Crystal	Space group	System	Functional	Remark	Result
nickel gold arsenide NiAu3As8	R-3	-	PBEsol	-	compression modulus 113 GPa
Mg6Ir2Ag	P-3m1	(10-10) surface, 7.9 Å film	optB86b-vdW	doubtful: it includes the strain energy of another functional's geometry	specific surface energy 1.5 J m-2
CsTeSe3 (001) surface	P21/c	19.6 Å film	PBEsol	-	E_vac − E_VBM 3.6 eV
La5Si2Sb	Fmmm	neutral La vacancy defect (Vac_La) (site 1 of 3), 32-atom cell, from the pure elements	r2SCAN+SOC	doubtful: it includes the strain energy of another functional's geometry	formation enthalpy 0.5 eV
La2Rh3Au	R-3m	neutral Rh-on-La antisite, 24-atom cell	HSE06	-	near-Fermi-level density of states (DOS, window half-width ≈ 0.4 eV) 0.511 states/eV per atom
NaTl2CrCl6	P-3m1	(10-10) surface, 11.9 Å film	r2SCAN+rVV10	-	net magnetization 0.3 μB per atom
MgCd5STe5	P3m1	neutral Cd vacancy (site 2 of 5), 36-atom cell	EV93	doubtful: the moment doesn't fit the electron count, so bands are partly filled on this k-mesh	net magnetic moment of the simulation cell (spin only) 1.094 μ_B; largest on-site spin moment 0.175 μ_B
Rb8Pt2AsP3	Cm	-	MACE-MPA-0 (machine-learned potential)	-	compression modulus 15 GPa
Hf4S4TeSe3	-	free-standing 2D crystal	PET-MAD-S 1.6 (machine-learned potential)	-	alloy formation energy referenced to the corresponding HfSTe and HfSSe sheets 0.297 meV/atom
Bi3GaS3Te2Se	Pm	-	r2SCAN50	doubtful: it includes the strain energy of another functional's geometry	ΔH_mix relative to Bi3GaS3Te3 (Pm) and Bi3GaS3Se3 (Pm) -3.494 meV/atom
RbKSc2As2O (100) surface	I4mm	10.8 Å film	r²SCAN	-	average nearest-neighbour interatomic distance 2.628 Å; slab thickness between the outermost nuclei 9.135 Å; minimum interatomic distance 2.128 Å
intermetallic Pt2Al	Pnma	Sn-on-Al substitution (Sn_Al), 1 in 8	MACE-MPA-0 (machine-learned potential)	-	ΔE_sub 1.7 eV